| Crystal | Space group | Case | Method | Remark | Result |
|---|---|---|---|---|---|
| EuSrO₂ | P2/m | - | DFT-PBE | - | shortest O–neighbor distance in the first coordination shell 2.527 Å; maximum first-shell bond length around oxygen 2.604 Å |
| TiMoN₂O₂ | C2/m | - | DFT-PBEsol | - | shortest O–neighbor distance in the first coordination shell 1.805 Å; maximum first-shell bond length around oxygen 1.924 Å |
| TaW₂O₈ | Amm2 | +1.6% axial strain in the [010] direction | DFT-PBEsol | doubtful | shortest O–neighbor distance in the first coordination shell 1.888 Å |
| AgZn₂GaO₄ | P2/m | - | DFT-PBEsol | - | shortest O–neighbor distance in the first coordination shell 1.981 Å; maximum first-shell bond length around oxygen 2.271 Å |
| SnSiO₄ | P2 | - | DFT-PBEsol | - | shortest O–neighbor distance in the first coordination shell 1.611 Å; maximum first-shell bond length around oxygen 1.940 Å |
| zeta-Nb₂O₅ | - | - | DFT-PBEsol | - | shortest O–neighbor distance in the first coordination shell 1.804 Å; maximum first-shell bond length around oxygen 2.198 Å |
| VP₂O₇ | P2₁/c | - | DFT-PBEsol | - | shortest O–neighbor distance in the first coordination shell 1.511 Å; maximum first-shell bond length around oxygen 1.604 Å |
| tetragonal BaTiO3 | P4mm | +0.75% biaxial strain in the (001) plane | DFT-PBEsol | doubtful | shortest O–neighbor distance in the first coordination shell 1.857 Å |
| Y₂Si₂O₇ | P2₁/m | - | DFT-PBEsol | - | shortest O–neighbor distance in the first coordination shell 1.613 Å; maximum first-shell bond length around oxygen 1.690 Å |
| Mg₃Zn₅O₈ | Pm | - | DFT-PBE | - | shortest O–neighbor distance in the first coordination shell 1.981 Å; maximum first-shell bond length around oxygen 2.022 Å |
| theta-Al₂O₃ | C2/m | - | DFT (LDA) | - | shortest O–neighbor distance in the first coordination shell 1.751 Å; maximum first-shell bond length around oxygen 1.982 Å |
| HfZrO₄ | Pc | - | DFT-PBE | - | shortest O–neighbor distance in the first coordination shell 2.050 Å; maximum first-shell bond length around oxygen 2.286 Å |